When gaseous SiCl3(NEtMe)⁻ (doublet, anion of: trichloro(ethylmethylamino)silane) is calculated with ωB97X-D3(BJ), the most positive spin population of an individual chlorine atom from Hirshfeld analysis is 0.20 and the Hirshfeld spin population (Nα − Nβ) of the N(Et)Me group is 0.05.
We ran ωB97X-D3(BJ) on gaseous ZrCl4(OMe2)⁺ (doublet, cation of: tetrachloro(dimethyl ether)zirconium) and found that its most positive spin population of an individual chlorine atom from Hirshfeld analysis is 0.53 and its Hirshfeld spin population on the dimethyl ether ligand is 0.00.
We ran ωB97X-D3(BJ) on gaseous YCl2(NCO)⁺ (doublet, cation of: dichloro(isocyanato)yttrium) and found that its most positive spin population of an individual chlorine atom from Hirshfeld analysis is 0.31 and its Hirshfeld spin population on the isocyanato ligand is 0.69.
We ran ωB97X-D3(BJ) on gaseous ZrCl4(CO)⁻ (doublet, anion of: carbonyltetrachlorozirconium) and found that its most positive spin population of an individual chlorine atom from Hirshfeld analysis is 0.06 and its Hirshfeld spin population on the carbonyl ligand is 0.40.
When gaseous IrCl2(OH)⁻ (doublet, anion of: dichloro(hydroxo)iridium) is calculated with ωB97X-D3(BJ), the most positive spin population of an individual chlorine atom from Hirshfeld analysis is 0.07 and the Hirshfeld fragment spin population ρ_spin of the hydroxo ligand is 0.13.
When gaseous WCl5(OiPr)⁻ (doublet, anion of: pentachloro(isopropoxo)tungsten) is calculated with ωB97X-D3(BJ), the most positive spin population of an individual chlorine atom from Hirshfeld analysis is 0.06 and the net spin on the OCH(CH₃)₂ ligand by Hirshfeld partitioning is -0.02.
We ran ωB97X-D3(BJ) on gaseous MoCl5(SMe2) (name: pentachloro(dimethyl sulfide)molybdenum) and found that its most positive spin population of an individual chlorine atom from Hirshfeld analysis is 0.08 and its Hirshfeld spin population on the dimethyl sulfide ligand is 0.01.
We ran ωB97X-D3(BJ) on gaseous SiCl3(NCO)⁻ (doublet, anion of: trichloro(isocyanato)silane) and found that its most positive spin population of an individual chlorine atom from Hirshfeld analysis is 0.19 and its Hirshfeld spin population on the isocyanato ligand is 0.04.
When gaseous TaCl4(NC4H8)⁺ (doublet, cation of: tetrachloro(pyrrolidino)tantalum) is calculated with ωB97X-D3(BJ), the most positive spin population of an individual chlorine atom from Hirshfeld analysis is 0.04 and the Hirshfeld spin population on the pyrrolidino ligand is 0.93.
When gaseous TaCl5(SMe2)⁻ (doublet, anion of: pentachloro(dimethyl sulfide)tantalum) is calculated with ωB97X-D3(BJ), the most positive spin population of an individual chlorine atom from Hirshfeld analysis is 0.07 and the Hirshfeld spin population on the dimethyl sulfide ligand is 0.05.
When gaseous InCl3(OH2)⁺ (doublet, cation of: aquatrichloroindium) is calculated with ωB97X-D3(BJ), the most positive spin population of an individual chlorine atom from Hirshfeld analysis is 0.50 and the Hirshfeld spin population on the aqua ligand is 0.0.
We ran ωB97X-D3(BJ) on gaseous PCl2(NEt2)⁻ (doublet, anion of: dichloro(diethylamino)phosphine) and found that its most positive spin population of an individual chlorine atom from Hirshfeld analysis is 0.05 and its sum of Hirshfeld atomic spin populations over the diethylamido ligand is 0.17.